Computed values

Within r²SCAN, Ba2Sn (space group Pnma) is found to have a density of 4.90 g/cm³, an energy above competing phases of -64 meV/atom and a cohesive energy of 3.21 eV/atom.
Pt2TiGa (space group P63/mmc) was studied in r2SCAN+rVV10, where its density equals 13.30 g/cm³, its energy above competing phases equals -4 meV/atom, its cohesive energy equals 5.94 eV/atom and its states at Fermi level equals 0.46 per eV per atom.
Mg2HgZn3 (space group P63/mmc) was studied in r²SCAN, where its density equals 7.08 g/cm³, its cohesive energy equals 1.51 eV/atom and its states at Fermi level equals 0.244 per eV per atom.
Within r2SCAN+rVV10, Rb<sub>2</sub>MgCdI<sub>6</sub> (space group Fm-3m) is found to have a density of 4.46 g/cm³, an energy above competing phases of 79 meV/atom and a cohesive energy of 2.55 eV/atom.
Within r²SCAN, Hf<sub>2</sub>CS MAX phase is found to have a density of 11.20 g/cm³, a cohesive energy of 7.31 eV/atom and a states at Fermi level of 0.14 per eV per atom.
Within r²SCAN, LiBaBr<sub>3</sub> (space group Ama2) is found to have a density of 4.25 g/cm³, an energy above competing phases of 20 meV/atom and a cohesive energy of 3.73 eV/atom.
Within r2SCAN+rVV10, AgInSiTe<sub>4</sub> (space group Pc) is found to have a density of 5.70 g/cm³, an energy above competing phases of 5 meV/atom and a cohesive energy of 3.18 eV/atom.
K<sub>2</sub>Bi<sub>2</sub>Ta<sub>2</sub>WO<sub>12</sub> (space group Pc) was studied in r²SCAN, where its density equals 8.01 g/cm³, its energy above competing phases equals 21 meV/atom and its cohesive energy equals 5.75 eV/atom.